Simulation summary

Crystal  Space group  Method  net spin moment [μB/atom]
Cs3B4C32  P2/m  DFT (r2SCAN)  0.00